First-principles data

At the DFT-PBEsol level, ordered AgAsS1.5Te1.5 (Cm, monoclinic) (biaxially strained by -0.5% in the (001) plane) shows an average DOS within approximately ±0.2 eV of the Fermi level of 0.362 states/eV per atom.

According to DFT (LDA), MoSnTe4 (P-6m2, hexagonal) has an average DOS within approximately ±0.2 eV of the Fermi level of 0.380 states/eV per atom.

According to LDA (VWN), HfTa (Cmmm, orthorhombic) has an average DOS within approximately ±0.2 eV of the Fermi level of 1.698 states/eV per atom and a ⟨vF⟩ of 4.056 10⁵ m/s.

At the DFT-PBE level, VNbO4 (I-4m2) shows an average DOS within approximately ±0.2 eV of the Fermi level of 0.528 states/eV per atom, a maximum local spin moment of 1.721 μ_B and an energy difference ΔE with respect to the Pc phase of 40.87 meV per atom.

At the DFT-PBE level, HfTa2O6 (P-3m1, trigonal) shows an average DOS within approximately ±0.2 eV of the Fermi level of 0.330 states/eV per atom.

According to DFT-PBE, InVCSn (P3m1, trigonal) has an average DOS within approximately ±0.2 eV of the Fermi level of 0.680 states/eV per atom, a DOS spin polarization near EF of 38.71 % and a maximum local spin moment of 0.451 μ_B.

At the r2SCAN+rVV10 level, Au5Ag2 (R-3m, rhombohedral) (biaxially strained by +0.75% in the (0001) plane) shows an average DOS within approximately ±0.2 eV of the Fermi level of 0.274 states/eV per atom.

According to optB88-vdW, PbTaCSn (Pmm2, orthorhombic) has an average DOS within approximately ±0.2 eV of the Fermi level of 0.320 states/eV per atom and a ⟨vF⟩ of 5.058 10⁵ m/s.

At the DFT-PBE level, CoPd2Ni (Pmm2, orthorhombic) shows an average DOS within approximately ±0.2 eV of the Fermi level of 1.119 states/eV per atom, a ⟨vF⟩ of 2.804 10⁵ m/s, a DOS spin polarization near EF of -74.68 %, a maximum local spin moment of 1.979 μ_B, a Drude plasma energy ħω_p averaged over directions of 5.797 eV and an orientation-averaged ρλ product of 7.661 10⁻¹⁶ Ω m².

According to rSCAN, Tb3Al (Pm-3m, cubic) has an average DOS within approximately ±0.2 eV of the Fermi level of 0.786 states/eV per atom, a ⟨vF⟩ of 2.250 10⁵ m/s, a DOS spin polarization near EF of 7.24 % and a maximum local spin moment of 6.093 μ_B.

According to DFT-PBEsol, CoMo3 (Immm, orthorhombic) (at the lattice parameters of WMo3) has an average DOS within approximately ±0.2 eV of the Fermi level of 1.067 states/eV per atom, a ⟨vF⟩ of 3.573 10⁵ m/s, a DOS spin polarization near EF of -9.71 %, a maximum local spin moment of 1.409 μ_B, a Drude plasma energy ħω_p averaged over directions of 5.367 eV and an orientation-averaged ρλ product of 7.316 10⁻¹⁶ Ω m².

At the DFT-r2SCAN level, HfMoN (I-4m2) shows an average DOS within approximately ±0.2 eV of the Fermi level of 0.463 states/eV per atom.

According to revPBE, EuGe2-type barium disilicide (biaxially strained by -4.5% in the (0001) plane) has an average DOS within approximately ±0.2 eV of the Fermi level of 0.271 states/eV per atom, a ⟨vF⟩ of 5.589 10⁵ m/s, a strain energy of 43.13 meV per atom and a mean in-plane stress σ∥ (positive = tensile) of -6.357 GPa.

At the DFT-PBEsol level, K2Au3 (Immm, orthorhombic) shows an average DOS within approximately ±0.2 eV of the Fermi level of 0.208 states/eV per atom.

At the DFT-PBEsol level, a two-dimensional (2D) nanosheet of ordered SnS1.5Se0.5 (at the lattice parameters of Mo2S3Se) shows an average DOS within approximately ±0.2 eV of the Fermi level of 0.258 states/eV per atom.

According to PBE+D3(BJ), MoReS4 (Cm, monoclinic) has an average DOS within approximately ±0.2 eV of the Fermi level of 0.447 states/eV per atom.

According to DFT-PBEsol, NbPdGe (P4/nmm, tetragonal) (at the lattice parameters of VPdGe) has an average DOS within approximately ±0.2 eV of the Fermi level of 0.595 states/eV per atom.

At the revPBE level, FeCo6Pt (P4/mmm, tetragonal) (+1.5% (110) biaxial strain, out-of-plane dimension fixed) shows an average DOS within approximately ±0.2 eV of the Fermi level of 1.142 states/eV per atom, a DOS spin polarization near EF of -70.48 % and a maximum local spin moment of 2.560 μ_B.

At the LAK level, HfNbO4 (P-4m2, tetragonal) shows an average DOS within approximately ±0.2 eV of the Fermi level of 0.681 states/eV per atom.

According to DFT (LDA), fluorite-type germanium dioxide (remark: doubtful) has an average DOS within approximately ±0.2 eV of the Fermi level of 0.018 states/eV per atom.

At the DFT (LDA) level, Si5C (I-4m2, tetragonal) shows an average DOS within approximately ±0.2 eV of the Fermi level of 0.053 states/eV per atom.

According to DFT-r2SCAN, HfZrTaNb2N5 (Imm2, orthorhombic) ([001]–[100] shear strain: +1.2%) has an average DOS within approximately ±0.2 eV of the Fermi level of 0.363 states/eV per atom, a strain energy of 1.122 meV per atom and a σ_shear of 2.565 GPa.

At the DFT-PBE level, Pt3Cu (Pmmm, orthorhombic) (at 7.5 gigapascals) shows an average DOS within approximately ±0.2 eV of the Fermi level of 1.347 states/eV per atom.

According to DFT-r2SCAN, CaCu5-type SrCu5 (+4.5% (0001) biaxial strain, out-of-plane dimension fixed) has an average DOS within approximately ±0.2 eV of the Fermi level of 0.407 states/eV per atom, a strain energy of 32.66 meV per atom and a mean in-plane stress σ∥ (positive = tensile) of 6.769 GPa.